First-principles data

[rSCAN] TaWCN (space group Cm) (remark: doubtful: it includes the strain energy of another functional's geometry): mixing energy relative to TaWN2 and TaWC2 in the Pmm2 structure = -196.2 meV per atom